crystal & system & theory & remark & result \\
\hline
Cl substituting for Si at the coincidence interface of B20 CoSi(001) with two sheets of graphene & interfacial area of 0.77 nm² per solute, 4:15 surface-cell matching, rotated 15°, strains of 0.8% and -3% applied to the graphene & r2SCAN+rVV10 & the same calculation in r2SCAN missed its lab check; an idealized interface, with no sites tried inside the graphene; r2SCAN probably overstates its magnetism; may not be fully relaxed; the host has moments that may be an artifact; the interface was relaxed in a higher electronic state & Rice-Wang strengthening potency per solute atom for solute remaining on graphene after fracture (negative for an embrittler) 2.59 eV; ΔW$_{sep}$ per area, solute on the graphene fracture surface 0.54 J/m² \\
magnesium at the coincidence-lattice interface of iridium (111) with the (0001) face of β-phase Si$_{3}$N$_{4}$ & one impurity atom per 1.60 nm², near-coincidence match of 25:3 surface cells, in-plane rotation 30°, misfit accommodated by straining Si$_{3}$N$_{4}$ 3.2% and 3.2% & RPBE & the same calculation in r2SCAN missed its lab check; an idealized interface, with no sites tried inside the Si3N4; the fracture surfaces are metastable; includes a transfer of charge that parted faces wouldn't have & Δ(2γ_int) per solute atom in the Rice-Wang model, solute on the Si$_{3}$N$_{4}$ fracture surface (negative = embrittling) 0.73 eV \\